- Sr2GeTcO6 [No. 13]: r2SCAN density 6.26 g/cm³, decomposition energy (negative if stable) 50 meV atom⁻¹, E_coh 5.50 eV per atom
- AcAuUO6 [I-4]: r2SCAN+rVV10 density 8.52 g/cm³, decomposition energy (negative if stable) 134 meV atom⁻¹, E_coh 5.90 eV per atom